Computed values

Formula & Symmetry & System & Method & Remark & Result \\
\hline
non-polar orthorhombic (Pbcn) Hf0.5Zr0.5O2 with C on 3.12% of the anion sites and compensating vacancies on 3.12% of the O sites & - & relaxed lattice parameters and positions (zero stress), one Hf$_{16}$Zr$_{16}$C$_2$O$_{60}$ SQS, no configurational averaging & r²SCAN+rVV10 & not checked against measurements & pseudocubic short-axis length 4.961 Å; b$_{pc}$ (a$_{pc}$ ≤ b$_{pc}$ ≤ c$_{pc}$) 5.185 Å; largest of the three pseudocubic cell lengths 5.650 Å \\
Bi$_3$SbTe$_6$ & No. 166 & Ta$_\text{i}$ center, atomically ordered alloy & r²SCAN+rVV10 & this charge state isn't settled & Q$_{Bader}$(Ta), q = +3 1.35 e; Q$_{Bader}$(Ta), q = +2 1.26 e \\
hexagonal La2O3 & P-3m1 & Ge on La's site next to N on O's site, charge +1, spin 1/2, on the O site with 4 La at a mean 2.39 Å, about C1 symmetry, nucleus: La with 6 O at 2.35 to 2.75 Å and 1 N at 2.61 Å, 2.61 Å from the atom with the most spin & r²SCAN on HSE06 geometries & this charge is never the stable one; the isotropic part lacks core polarization & ¹³⁹La Fermi contact hyperfine coupling 4.95 MHz; lanthanum-139 axial hyperfine parameter b (with A∥ = a + 2b) 8.48 MHz \\
GaSb & No. 216 & O_i at the 30° Ga-core Shockley partial, Burgers vector 1/6⟨112⟩, line along ⟨110⟩, glide plane (111), core structure: glide set, with its core atoms paired along the line, one defect per 17.3 Å of line & r2SCAN & this method missed its lab check in Si & binding energy to the dislocation (positive = attractive) at a Fermi level 0.09 eV above the VBM 1.06 eV; binding energy to the dislocation (positive = attractive) at a Fermi level 0.36 eV above the VBM 1.06 eV \\